Simulation summary

RhPt (P4/mmm) / r²SCAN / lowest optical phonon at the zone centre (negative if imaginary) 160.1 cm⁻¹